Computed values

[GGA-PBEsol] Cu3BiS4 (I-42m): formation energy = -0.25 eV per atom
[GGA-PBEsol] orthorhombic N2NbZr3 (Amm2): formation energy = -1.28 eV per atom
[PET-OMat-S (machine-learned potential)] cubic Pb5Sn3 (P-43m): formation energy = 0.19 eV per atom
[SCAN] orthorhombic PdTiZn2 (Pmmn) (remark: doubtful: it includes the strain energy of another functional's geometry): formation energy = -0.45 eV per atom
[r2SCAN-L] tetragonal AuCdGe2La (I-4m2) (remark: doubtful: it includes the strain energy of another functional's geometry): formation energy = -0.48 eV per atom
[optB86b-vdW] rhombohedral BeSSe4Zn4 (R3m) (remark: doubtful: it includes the strain energy of another functional's geometry): formation energy = -0.73 eV per atom
[BLYP] tetragonal Al3Au2Zn (P4/mmm): formation energy = -0.22 eV per atom
[PET-MAD-S 1.6 (machine-learned potential)] orthorhombic ClCs5I4 (Immm): formation energy = -1.96 eV per atom
[GGA-PBEsol] triclinic BaGa2Se6Si (P1): formation energy = -0.89 eV per atom
[vdW-DF-C09] Mg2LaAg (F-43m): formation energy = -0.18 eV per atom
[r²SCAN] CsYIn2Br6 (R3): formation energy = -1.68 eV per atom
[r2SCAN+D3(BJ)] monoclinic Bi4Se5Te (Cm): formation energy = -0.41 eV per atom
[r2SCAN+SOC] SrLaAg2Sn2 (P-3m1): formation energy = -0.63 eV per atom
[HSE] tetragonal AsHfNb (P4/nmm) (remark: doubtful: it includes the strain energy of another functional's geometry): formation energy = -0.86 eV per atom
[r2SCAN+D3(BJ)-ATM] monoclinic La5O12Ta2 (C2/m): formation energy = -3.59 eV per atom
[r²SCAN] trigonal Cu2Ga2MgTi (P-3m1): formation energy = -0.32 eV per atom